Calculations on Li2Se3Ti [C2/m, #12] with r2SCAN+rVV10 yield a volume per atom of 18.8 Å^3/atom.
Calculations on Ca5RhSm2 [R-3m, #166] (non-spin-polarized) with r2SCAN yield a volume per atom of 38.7 Å^3/atom.
Calculations on Ir3SbSn2 [P-62m, #189] with r2SCAN yield a ρ_calc of 12.96 g cm⁻³, an energy above the convex hull of competing phases of 109 meV atom⁻¹, an energy of cohesion of 5.24 eV atom⁻¹ and a total DOS at the Fermi energy of 0.39 per eV per atom.
With r2SCAN, we obtain for Al2Cu2Li5 [P-3m1, #164] (spin-orbit: if heavy) a lowest principal value of ρe-ph at 300 K from r2SCAN with any correction for spin-orbit interaction of 8.70 micro-ohm cm, a ratio of worst-direction to best-direction resistivity in r2SCAN, after any SOC correction of 1.79, an electron-phonon resistivity at 77 K in the Ziman approximation of 1.29 micro-ohm cm, a phonon-limited TCR at 300 K (r2SCAN, including any SOC correction) of 0.390 % per K, an electron transport relaxation time τtr at 300 K (Drude model, r2SCAN, incl. any SOC correction) of 10.7 fs and a plasma energy ħω_p calculated with r2SCAN, including any SOC shift of 6.70 eV.
With r2SCAN, we obtain for Be3Ni [P3m1, #156] a product λ⟨ω²⟩ of EPC constant and mean square phonon frequency in r2SCAN, with any SOC correction of 571 meV² and an ω_log of 39.3 meV.
With PBEsol, we obtain for Heusler AlCu2Sc a modulus of elasticity in shear of 55 GPa and an elastic modulus (E) of 144 GPa.
With linear response in r2SCAN, we obtain for Ir3Ti2Zr3 [P6_3/mcm, #193] an EPC constant λ calculated with r2SCAN of 0.64.
With perturbation theory (r2SCAN), we obtain for Au3Cu3Nb2Se8 [P222, #16] an AMSET input high-frequency relative permittivity of 7.4.
Calculations on GeIn4Li12Na4Te12 [I23, #197] with HSE06 yield a heat of formation of -0.85 eV atom⁻¹.
With r2SCAN, we obtain for AgCdLiSe4Sn [I-4, #82] (temperature: 300) a LTC in the direction of easiest heat flow at 300 K from the phonon Boltzmann equation at the r2SCAN level of 1.48 W m⁻¹ K⁻¹, a Tr(κL)/3 of the isotopically pure material at 300 K (BTE, r2SCAN functional) of 1.40 W m⁻¹ K⁻¹, a four-phonon contribution to the total scattering rate of heat-carrying phonons at 300 K (r2SCAN) of 32 %, a cutoff MFP giving half of the total lattice thermal conductivity at 300 K by the BTE with the r2SCAN meta-GGA of 48.4 nm, a κph,a (300 K, r2SCAN BTE) of 1.34 W m⁻¹ K⁻¹ and a component of the lattice thermal conductivity tensor along b at 300 K (DFT-r2SCAN, BTE) of 1.34 W m⁻¹ K⁻¹.
With r2SCAN, we obtain for BiHf [Cmcm, #63] a heat of formation of -0.25 eV atom⁻¹.
Calculations on Al5O12Sc3 [Ia-3d, #230] with r2SCAN yield a heat of formation of -3.49 eV atom⁻¹.
With HSE06, we obtain for AlGe2P [R3m, #160] a calculated energy gap of 1.04 eV.
With G0W0 from r2SCAN, with spin-orbit coupling where it matters, at 300 K, we obtain for Hf2O6Sn [Pbcn, #60] (start: r²SCAN, carriers: holes) a m*_DOS (holes, G0W0) of 4.49 m0.
With r2SCAN+U, we obtain for MoO2 [I4/m, #87] a ρ_calc of 4.84 g cm⁻³ and an energy above the convex hull of competing phases of 121 meV atom⁻¹. When MoO2 (P21/c) is measured, the density is 6470 kg/m³ (298 K).
Calculations on InO18V7 [P-1, #2] with r2SCAN+U (remark: the magnetic order is undecided) yield a magnetic moment of 0.08 Bohr magnetons per atom.
With r2SCAN+rVV10, we obtain for AsGa4Sb3 [I-42m, #121] a LTC in the direction of easiest heat flow at 300 K from the phonon Boltzmann equation at the r2SCAN level of 22.94 W m⁻¹ K⁻¹.
Calculations on P4SSeSi4 [Cm, #8] with TASK yield a calculated energy difference ΔEg between the smallest direct and fundamental band gaps in TASK of 0.00 eV.
Calculations on Bi2NiO6Ti [R3, #146] (double counting: following, bands: r2scan, kelvin: 600, wavelength: 633) with r2SCAN+DMFT at 600 K with no U on the anions yield a paramagnetic band gap in the DMFT optical calculation of 2.6 eV, a DMFT reflectance at 633 nm of 22 %, an α(633 nm) from DMFT of 0.0 per μm, a DMFT absorption onset (α = 5 μm⁻¹) in the insulating state of 3.1 eV and a DMFT solar absorptance of an insulating film 200 nm thick of 7 %.
Calculations on Cl11PW4 [C2/m, #12] with r2SCAN+U+rVV10 yield a lowest zone-center optical mode frequency found in either magnetic configuration of 10 cm⁻¹ and a spin-induced phonon frequency shift at the Gamma point of 76 cm⁻¹.
With r2SCAN+rVV10, we obtain for As7PSn6 [C2, #5] (temperature: 300) a LTC in the direction of easiest heat flow at 300 K from the phonon Boltzmann equation at the r2SCAN level of 7.57 W m⁻¹ K⁻¹, a Tr(κL)/3 of the isotopically pure material at 300 K (BTE, r2SCAN functional) of 7.19 W m⁻¹ K⁻¹, a Γ_4ph/Γ_total of heat-carrying phonons at 300 K (r2SCAN, BTE) of 10.0 %, a cutoff MFP giving half of the total lattice thermal conductivity at 300 K by the BTE with the r2SCAN meta-GGA of 99.2 nm, a κph,a (300 K, r2SCAN BTE) of 7.05 W m⁻¹ K⁻¹ and a component of the lattice thermal conductivity tensor along b at 300 K (DFT-r2SCAN, BTE) of 6.76 W m⁻¹ K⁻¹.
Calculations on Ba9Br16Sn5 [P3m1, #156] with r2SCAN yield an energy width ΔE of the transparent range above the lowest plasmon resonance of 0.00 eV, a width of the hyperbolic energy window of 0.27 eV, a C*ab of 17, a CIE 1976 lightness (L*) of 59, an a* (CIE 1976 L*a*b*) of 1 and a color coordinate b* of 17.
Calculations on SnP2S6 [R3] with r2SCAN, static, by perturbation theory yield a maximum static SHG coefficient for parallel polarizations of 25.42 pm/V and a powder-averaged static SHG coefficient of 18.60 pm/V.
With r2SCAN, we obtain for BiMo2NaO6 [Fm-3m, #225] a magnetic moment of 0.00 Bohr magnetons per atom.